PBEsol predicts that TaTi2Mo3Al2 in C2, no. 5 has an electronic density of states near the Fermi level (within about 0.2 eV) of 1.152 states/eV per atom, a G_Hill of 69.27 GPa, a Young's modulus E in the Hill approximation of 184.6 GPa, an isotropic Poisson ratio (VRH) of 0.333, a polycrystalline longitudinal sound velocity of 5.785 km/s and a S-wave velocity of the polycrystalline material of 2.898 km/s.